SiMe3(NMe2) adsorbed on bare α-MoO3(010), coverage 0.77 per nm², reacted: split into SiC4H12N (on O) and CH3O (with O from the surface, unbound), 1 Si-C bond opened; r2SCAN+rVV10 (remark: not checked against measurements; other products may be lower); reaction energy for chemisorption from the gas, with reaction at the surface (negative = exothermic) -1.07 eV
isolated slab with 10 metal-atom layers built from bulk ferroelectric Pca21 ZrO$_2$ in the (011) orientation, polar axis c, bare, faces named by its polarization as cut; r2SCAN+rVV10 (remark: not checked against measurements; the film left that phase as it relaxed, and what it became depends on the search); average bond length of 3-fold coordinated O at the positive polar surface 2.16 Å; mean Bader partial charge on oxygen atoms bridging 3 cations at the face toward which the polarization points -1.32 e
amorphous In-Ga-Zn oxide (In:Ga:Zn = 1:3:6), O atom (neighbours Ga at 1.85 Å (which has 3 O), Zn at 1.99 Å (4 O), In at 2.17 Å (5 O); 2.41 Å from the defect) at an O vacancy (charge 0; the missing O was bonded to 1 In, 2 Ga and 1 Zn; nearest metals Ga at 1.7 Å, Ga at 1.7 Å, Zn at 1.8 Å, In at 2.7 Å and Ga at 3.2 Å), 1 eV broadening, energy scale calibrated to ZnO's measured peak; r2SCAN with a full core hole (remark: such values missed their lab check; a learned potential made the glass); oxygen K-edge photoabsorption onset (defined by σ reaching 0.25 Mb) 531.41 eV; centroid energy of the O K-edge absorption spectrum between 528 and 548 eV 538.53 eV; energy of the 1st of 3 peaks in the oxygen K-edge X-ray absorption spectrum 532.3 eV; O K-edge absorption peak energy (2nd of 3 peaks) 534.7 eV; O K-edge photoabsorption peak location (no. 3 of 3) 540.9 eV
SiClF(ads) on CoSi$_2$(110) with Co/Si termination; rev-vdW-DF2; closest Si(ads)–Co(surf) contact 2.19 Å; shortest Si-Si bond length at the adsorbate/surface interface 2.42 Å; F-Si bond length of the adsorbed species 1.61 Å; Si-Cl bond length of the adsorbed species 2.07 Å
InGaZnO$_4$ in P2/m, (F$_{O}$–F$_{i}$) defect complex, Ga and Zn ordered in rows, charge +2, spin 1, on the O site with 2 Ga and 2 Zn at a mean 1.99 Å, about C1 symmetry, nucleus: Ga with 5 O at 1.87 to 2.07 Å, 1.94 Å from the atom with the most spin; HSE06 hybrid DFT (remark: the defect's images may have set the spin's place; the isotropic part lacks core polarization); A$_{iso}$(⁶⁹Ga) -35.9 MHz; dipolar hyperfine coupling T(⁶⁹Ga) (A∥ = A$_{iso}$ + 2T) 0.41 MHz
OH⁻-induced Si–Si cleavage of SiH$_2$(SiH$_3$)-SiH$_3$ in water (cluster model for Si), 3 further explicit waters, etchant at 1 mol/L, associative path; LC-ωPBE-D3(BJ)/SMD//B3LYP-D4 (remark: this method missed its lab check; the change with temperature is unreliable); log10(k$_{Eyring}$/s⁻¹) per bond at 80 °C with 1 mol/L etchant 0.8
clean (110) surface of molybdenum, S atom (in C4H9S; bonded to C, and to 3 Mo of the surface) of reacted BuSH (split into C4H9S (on Mo) and H (on Mo)), coverage 0.89 per nm²; r2SCAN ΔSCF on r2SCAN+rVV10 geometries (remark: not checked against measurements; other products may be lower); core-level S 2p3/2 binding-energy shift (relative to S bonded to H and C in gaseous BuSH, after adding the adsorbate-free surface's work function) -1.70 eV; initial-state part of the S 2p3/2 shift (relative to S bonded to H and C in gaseous BuSH, after adding the adsorbate-free surface's work function) 1.88 eV; final-state (screening) part of the S 2p3/2 shift (relative to S bonded to H and C in gaseous BuSH, after adding the adsorbate-free surface's work function) -3.58 eV
Ge + Xe system (two neutral atoms in free space), lowest electronic state found, classical scattering by the repulsive part of the potential, by centre-of-mass energy; scalar-relativistic r2SCAN (remark: not checked against measurements); MTCS at 100 eV 5.07 Å²; MTCS at 300 eV 3.09 Å²; MTCS at 1000 eV 1.71 Å²; MTCS at 3000 eV 0.891 Å²
LaNiGa$_2$ in Cmmm, r2SCAN structure, axes a < c < b; HSE06 + Boltzmann transport with a constant relaxation time (remark: the same calculation in r2SCAN missed its lab check on Hall coefficients for a constant mean free path; so anisotropic that a polycrystal's value can lie far from the mean); ordinary R$_H$ at 295 K (H ∥ a, low-field limit, negative if electron-like) 1.22 ×10⁻¹⁰ m³/C; weak-field ordinary Hall coefficient at 295 K with the magnetic field along the b axis 0.743 ×10⁻¹⁰ m³/C; 295 K low-field ordinary Hall coefficient (B along c, electrons negative, holes positive) 3.35 ×10⁻¹⁰ m³/C; direction-averaged ordinary low-field Hall coefficient R$_H$ at 295 K (negative for electrons) 1.77 ×10⁻¹⁰ m³/C
gas-phase dissociative electron attachment e⁻ + InMe2(OiPr) → InMe2 + OiPr⁻; ωB97M-V//ωB97X-D3(BJ) (remark: not checked against measurements); thermochemical threshold at 0 K 1.73 eV
interstitial oxygen near the interface between amorphous Al$_2$O$_3$ and the underlying amorphous InGaZnO$_4$, 0.8 Å into the amorphous InGaZnO4 from interface 1, bonded to 1 O at charge +2, bonded to 1 Al + 1 Ga + 1 Zn at charge -2; HSE06 hybrid DFT (remark: one site in one model; a metastable level; this method missed its lab check); thermodynamic charge-state transition energy (+1/0) measured from the valence band top of amorphous InGaZnO$_4$ 1.60 eV; trap level (+1/0) below E$_C$ of a-InGaZnO$_4$ 1.02 eV; thermodynamic charge-state transition energy (+1/0) measured from the valence band top of amorphous Al$_2$O$_3$ 1.21 eV; trap level (+1/0) below E$_C$ of a-Al$_2$O$_3$ 4.23 eV
gaseous W(CF3)F5, name: pentafluoro(trifluoromethyl)tungsten; PBE0-D3(BJ)//ωB97X-D3(BJ) (remark: not checked against measurements); IP_vert 12.04 eV; adiabatic ionization energy (rearranged cation) 9.26 eV; vertical electron affinity 2.68 eV; electron affinity (adiabatic) 3.54 eV; anion vertical detachment energy 4.25 eV
gas-phase dissociative ionization e⁻ + MoCp2Me → MoCp2 + CH3⁺ + 2 e⁻; PBE0-D3(BJ)//ωB97X-D3(BJ) (remark: not checked against measurements); thermochemical threshold at 0 K 11.72 eV
wurtzite GaN containing 33.3 at.% gadolinium relative to total cations, stress-free, one quasi-random Ga32Gd16N48 cell, single domain; r2SCAN+rVV10 (remark: not checked against measurements); stiffness tensor element c$_{11}$ 224 GPa; stiffness tensor element c$_{12}$ 123 GPa; stiffness tensor element c$_{13}$ 117 GPa; stiffness tensor element c$_{33}$ 224 GPa; stiffness tensor element c$_{44}$ 56 GPa
*RuHOF$_3$ → *RuOF$_3$ + *H over Ru(0001); r2SCAN+rVV10//rev-vdW-DF2 (remark: the same calculation in rev-vdW-DF2 missed its lab check; further bonds break past the saddle); reaction barrier measured from the adsorbed reactant 0.49 eV
gas-phase reaction Si(OEt)4 → Si(OEt)3 + OEt; ωB97M-V//PBE0-D3(BJ) (remark: not checked against measurements); bond strength as the dissociation enthalpy at T = 298 K 524.2 kJ mol⁻¹; reaction free energy at 298 K and 1 bar 456 kJ mol⁻¹; reaction free energy at 500 K and 1 bar 408 kJ mol⁻¹; reaction free energy at 700 K and 1 bar 360 kJ mol⁻¹
organosilicate glass (SiCOH) with 25% of its bridges as Si-CH$_2$-Si (Si$_{32}$C$_{16}$O$_{48}$H$_{32}$ model), reaction Si-C + H2O → Si-OH + H-C of one molecule with one Si-C bond, at one 1.86 Å bond picked for a low transition state, with the attacked Si bonded to 3 O and 1 C, and the leaving C to 2 H and 2 Si at angles of 110°, 110° and 112° to the bond; rev-vdW-DF2 on r2SCAN+rVV10 geometries (remark: the same calculation in r2SCAN+rVV10 missed its lab check on reaction energies; the glass is a bond-switching model); energy of reaction from the separated gas molecule and glass, negative when energetically favored -0.77 eV
aqueous ligand exchange reaction [Sn(OH)$_6$]²⁻ + HF → [SnF(OH)$_5$]²⁻ + H$_2$O; LC-ωPBE-D3(BJ)/SMD//B3LYP-D4 with no outer waters (remark: not checked against measurements, and ωB97M-V/SMD's mean absolute error on binding constants is 8.1 log units); log10 equilibrium constant (25 °C) 11.7
GaN in P6$_3$mc, 1/3[$\bar{1}$$\bar{1}$23](11$\bar{2}$2) slip, between atomic planes 1.02 Å apart; PBEsol on r2SCAN geometries (remark: not checked against measurements); unstable stacking-fault energy, relaxed only along the normal 3202 mJ/m²
a-Al$_2$O$_3$ on a-In$_3$GaZn$_2$O$_8$, model's only In atom bonded to four O in the amorphous In3GaZn2O8 in a stack; PBEsol on HSE06 geometries (remark: atoms' shifts narrowly missed their lab check; one small model of the interface); In 3d binding energy shift without final-state screening, with zero at the mean line inside the amorphous In$_3$GaZn$_2$O$_8$ film 0.54 eV
(NH$_2$ + H)/AlN(10$\bar{1}$0) at full coverage (one NH$_2$ atop each surface Al, one H atop each surface N), band of the bend of NH bonded to Al and Hf (the higher in wavenumber of 2 such; one mode per cell) at the reacting site after the step N-H* + HfCl4 → N-HfCl3* + HCl, 0.9 nm² cell; r2SCAN+rVV10 (remark: noisy force constants; the product may have lower forms); proportion of the band due to the named motion 74 %
Si(100)-(2×1) surface with every surface dimer terminated by one H per atom, etch step (*Si)2(*SiH)SiH + H2O(g) + H2O(g) → (*Si)2(*SiH)Si(OH) + H2(g) + H2O(g) (H2O replacing H, with a second H2O as the proton's relay), 1.18 nm² cell; RPBE//r2SCAN+rVV10 (remark: not checked against measurements); coadsorption energy of the two molecules before reaction (negative = bound) 0.13 eV; net reaction energy including product desorption, relative to the separated reactants -0.39 eV; E(adsorbed products) − E(separated reactants) -0.33 eV; energy to desorb both gaseous products -0.06 eV
wz-ZnO:Li,Sc with 16.7% Li and 16.7% Sc as percentages of all cation sites, stress-free, one quasi-random Zn32Li8Sc8O48 cell, single domain; DFT (PBEsol) (remark: the same calculation in r2SCAN+rVV10 missed its lab check); d33 47.0 pm/V; d31 -17.7 pm/V; d15 -10.0 pm/V; piezoelectric strain coefficient d33,f of a laterally clamped film, along c 20.08 pm/V
aqueous reaction of the HF$_2$⁻ ion with Zr(OH)$_3$-NHZr(OH)$_3$ (a model cluster for the oxidised surface of zirconium nitride) that breaks the Zr–N bond, 3 further explicit waters, etchant at 1 mol/L, a path on which the metal first binds the new group; LC-ωPBE-D3(BJ)/SMD//B3LYP-D4 (remark: this method missed its lab check; rough, as its top isn't a saddle; the metal has fewer neighbors than in many solids, so may react far more easily than its film; the metal may hold too few waters; ωB97M-V's barriers on metals are below measured ones; forms with a further bridge, which can be much lower, were left out); maximum Gibbs energy rise from the reactants or any minimum to a later transition state at 25 °C 70.5 kJ mol⁻¹; log10(k$_{Eyring}$/s⁻¹) per bond at 25 °C with 1 mol/L etchant 0.4
the gas-phase reaction SbH2Me → SbH2 + Me; a collision-limit estimate on ωB97M(2)//PBE0-D3(BJ) (remark: not checked against measurements); log10 of the upper-bound first-order rate constant (s⁻¹) in the high-pressure limit at 200 °C -9.3; log10 of the upper-bound first-order rate constant (s⁻¹) in the high-pressure limit at 300 °C -4.6; log10 of the upper-bound first-order rate constant (s⁻¹) in the high-pressure limit at 400 °C -1.3
4H-SiC, (O$_{C}$–O$_{i}$) defect complex, 4H polytype, charge 0, C1 but nearly Cs symmetry, local vibrational mode: the 3rd highest of 3, mostly of atoms other than the defect's O and O, in a phonon gap; PBEsol at r2SCAN's lattice (remark: its lab check passed, but had no case like this); ν$_{harm}$ 632 cm-1
monoclinic HfO$_2$, Au$_{i}$ center, net spin 0 μB at charge +1 and 1 μB at charge 0; HSE06 hybrid DFT (remark: one charge is never the lowest (negative U); the host also self-traps holes; such energies were too low in their lab check); vertical emission energy for recombination of a valence band hole with the defect in charge state 0 2.93 eV; vertical hole photoionization energy of the defect in charge state +1 5.28 eV
tetragonal SnO$_2$ (P42/mnm) doped with 5.7×10²⁰ cm⁻³ W (2.08% of the Sn sites), periodic array of neutral dopants, at the undoped r2SCAN lattice, no spin-orbit coupling; LAK on r2SCAN geometries (remark: not checked against measurements); CBM weight on W 0.8 %; conduction band edge spin splitting (minority minus majority) -0.004 eV
amorphous mixed oxide of indium, gallium and zinc in the atomic proportions 1:3:2, O atom (bonded to 2 Ga and 1 Zn at 1.84 to 1.94 Å), defect-free, quenched sample 2; r2SCAN meta-GGA (remark: such values missed their lab check; a learned potential made the glass); ¹⁷O QCC (C_Q) 4.51 MHz; EFG asymmetry parameter η 0.23
Cu$_2$O(100) slab with 5.6 bridge-bonded OH per nm² (native Cu oxide model), reaction Ru(cymene)(chd) → Ru(cymene)* + chd (with one of the surface's OH pulled off it and onto the Ru in the product's settled form; Ru(cymene)(chd) = (1,3-cyclohexadiene)(p-cymene)ruthenium), 1.43 nm² cell, gas at 10 Pa; transition-state theory on r2SCAN+rVV10 (remark: not checked against measurements; with estimated vibrations); Arrhenius activation energy for desorption of the gaseous product at 250 °C 0.75 eV; log10 of the pre-exponential factor for product desorption in s⁻¹ at 250 °C 16.0; lg(k$_{des}$/s⁻¹) for gaseous product desorption, T = 250 °C 8.8
Si–Br cleavage reaction of SiH$_3$-Br with HF$_2$⁻ in water, 3 further explicit waters, etchant at 1 mol/L, associative path; LC-ωPBE-D3(BJ)/SMD//B3LYP-D4 (remark: this method missed its lab check); ΔG(separated reactants → reactant complex) at 25 °C 29.5 kJ mol⁻¹; Gibbs free energy change for forming the intermediate adduct from the separated reactants at 25 °C -15.9 kJ mol⁻¹; product-complex free energy at 25 °C, referenced to the free reactants -40.2 kJ mol⁻¹
gaseous GeMe2, name: dimethylgermanium; r2SCAN-D4//ωB97X-D3(BJ) (remark: not checked against measurements); anion vertical detachment energy 0.72 eV